Calculated properties

MACE-MPA-0 (machine-learned potential) predicts that NaAgMnTe2 (Cm) (at 1 GPa) has a volume of 27.5 Å³ per atom.
DFT-PBEsol gives B8MnV5 (C2) (-1.5% biaxial strain in (100), no Poisson relaxation) a mean distance to the nearest neighbour of 1.915 Å, a shortest distance from B to its first shell of neighbours of 1.704 Å and a longest distance from B to its first shell of neighbours of 1.741 Å.
DFT-PBEsol predicts that MoPt4 (R-3m) (remark: without LO-TO splitting) has a top optical phonon of 242 cm⁻¹.
DFT-HSE06 predicts that Ag2Sb4Sr3Zn2 (P-3m1) (remark: doubtful: it includes the strain energy of another functional's geometry) has an energy of formation of -0.72 eV per atom.
DFT-r2SCAN gives Ti10B5CSi4 (Pm) (+0.5% uniaxial strain along [100]) a lattice constant a of 5.489 Å, a lattice constant b of 3.126 Å, a lattice constant c of 15.63 Å, a density of 4.098 g/cm³, a mean distance to the nearest neighbour of 2.277 Å and a shortest distance from C to its first shell of neighbours of 2.104 Å.
r2SCAN-L gives CaY2GaO (P4/mmm) a volume of 20.7 Å³ per atom.
HISS predicts that Cu3P (Pm-3m) has a calculated smallest direct gap of 1.600 eV and a hole mass (harmonic mean over directions) of 0.682 m_e.
DFT-r2SCAN predicts that GaNiPtRh (F-43m) has a lowest optical phonon at the zone centre (negative if imaginary) of -81.81 cm⁻¹.
DFT (LDA) gives Se4WZn (P2/c) (remark: doubtful: it includes the strain energy of another functional's geometry) an energy of formation of -0.20 eV per atom.
DFT-r2SCAN gives AlInO7Zn4 (P63/mmc) a lattice constant a of 3.250 Å, a lattice constant c of 32.82 Å, a density of 5.699 g/cm³ and a mean distance to the nearest neighbour of 1.955 Å. Experiment gives it a = 3.277, c = 32.72 Å ((1,4)-type).
PBEsol+SOC predicts that Mn3RuSi4Y2 (P-4m2) has a density of states within about 0.2 eV of the Fermi level of 0.424 states/eV per atom, a largest spin moment on one atom of 2.388 μB and a largest orbital moment on one atom, in size of 0.041 μB.
AM05 predicts that CsTe5TiU (Pmma) (+2.4% (001) biaxial strain) has a net moment of 0.24 μB per atom.
DFT (LDA) predicts that B2Ir2Pb (I4/mmm) (constrained to the Ir2GaB2 lattice) has a density of states within about 0.2 eV of the Fermi level of 0.368 states/eV per atom.
PET-OMat-S (machine-learned potential) predicts that Cr3FeCo4 (P21/m) has a transverse speed of sound in a polycrystal of 3.777 km/s and an elastic Debye temperature of 567.3 K.
PET-OMat-S (machine-learned potential) predicts that CuNi2Sn (P4/mmm) (constrained to the Pd2CuSn lattice) has an elastic constant C44 of 29.35 GPa, a Poisson's ratio (Hill average) of 0.269, a longitudinal speed of sound in a polycrystal of 3.433 km/s, a transverse speed of sound in a polycrystal of 1.930 km/s and an elastic Debye temperature of 254.9 K.
r2SCAN-L gives Cu2SiSe3 (Cc) (-2.4% biaxial strain in the (010) plane, other dimensions held) a calculated band gap of 0.76 eV.